| Compound | Space group | Theory | Result |
|---|---|---|---|
| Al3CuLa3 | C2/m, No. 12 | r2SCAN | ΔE_f -0.38 eV/atom |
| CsF6MoSn | Imma, No. 74 | r2SCAN+U shifted to the HSE06 gap | threshold energy for direct absorption of 1 per micrometer 3.94 eV; calculated absorption onset relative to the band gap 0.55 eV; threshold energy for direct absorption of 10 per micrometer 4.46 eV; linear absorption coefficient (direct transitions, 589 nm) 0.00 per μm; ideal solar conversion efficiency of a 0.5 micron thick PV cell without phonon-assisted absorption 0.3 % |
| La6NRu2 | P2_1/c, No. 14 | r2SCAN | magnitude of the N quadrupole coupling constant 0.330 MHz; N NQR frequency ν_NQR (highest line) 0.307 MHz |
| CoGaMnTa | F-43m, No. 216 | r2SCAN shifted to the HSE06 gap | n_∞ 4.77; high-frequency dielectric constant ε_∞ 22.7; refractive index n (λ = 589 nm) 6.04; threshold energy for direct absorption of 1 per micrometer 1.42 eV; calculated absorption onset relative to the band gap 0.29 eV; threshold energy for direct absorption of 10 per micrometer 1.72 eV |
| Br5In4Rb | I4/m, No. 87 | r2SCAN+rVV10 | distance to the convex hull 70 meV per atom; atomisation energy per atom 2.81 eV/atom; crystal density 4.34 g/cm³ |
| AuSb3Zr2 | P-4m2, No. 115 | r2SCAN | n(Zr 4d) per atom summed over filled states 3.1; centre of gravity of the occupied Zr 4d states with respect to the Fermi energy -2.21 eV; n(Au 5d) per atom summed over filled states 9.6; centre of gravity of the occupied Au 5d states with respect to the Fermi energy -5.07 eV; n(Sb 5s) per atom summed over filled states 1.6; centre of gravity of the occupied Sb 5s states with respect to the Fermi energy -9.44 eV |
| CaMoO5Si | C2/c, No. 15 | r2SCAN+U | separation of the two highest valence bands in the VBM spin channel 0.00 eV |
| C3Cr4Sc2Si3 | C2/c, No. 15 | r2SCAN | electronic DOS at the Fermi energy 0.25 per eV per atom |